Task: estimate the RPBE result for an N dangling bond (backed by two Si) near the interface of Si3N4 on the polar faces of Al0.25Ga0.75N (5.5 Å into the amorphous Si3N4 from interface 1, the metal face, (0001), of Al0.25Ga0.75N against Si3N4, total charge 0, reaction: N• + H2 → N-H + H) (remark: one path at one site in one model; not checked against measurements).
Answer: ΔE_rxn (separated reactants → separated products) 0.25 eV